Th2Zn17-type Al2Fe15Sm2 (space group R-3m) | r2SCAN meta-GGA | formation energy 0.0 eV per atom
Ga5PtBa2 (space group Cmcm) | r2SCAN meta-GGA | formation energy -0.6 eV per atom
LaRuAl (space group Pnma) | r2SCAN meta-GGA | formation energy -0.5 eV per atom
Zr3NiSb7 (space group Pnma) | r2SCAN meta-GGA | formation energy -0.6 eV per atom